Calculated properties

Co5Ga6 [#71] was studied in r2SCAN, where its density of states within about 0.4 eV of the Fermi level equals 0.472 states/eV per atom. the MgAg2Cu(1 0 0) surface [#139] (film thickness 8.0 Å) was studied in r²SCAN+D3(BJ), where its surface energy equals 1.5 J/m².